Simulation summary

At the isotropic Eliashberg theory in r2SCAN level, RhSnZr (F4̄3m, no. 216) shows a superconducting critical temperature Tc from the isotropic Eliashberg equations of 10.8 K.